DFT results

Task: estimate the r2SCAN+rVV10 result for a surface O atom (bonded to 3 Ti, and to Al of the adsorbate; level with the adsorbate-free surface's top heavy atom; one of 2 alike) beside the adsorbed product of the step O-H* + AlMe3 → O-AlMe2* + CH4 on TiN(111), with a full layer of O in the places of the next N, and H on one O in three (coverage 1.08 per nm²) (remark: an idealized termination; the product may have lower forms).
Answer: d_min(O–Ti) 2.06 angstrom, longest O–Ti bond 2.14 angstrom and r(O_surf–Al_ads) 1.91 angstrom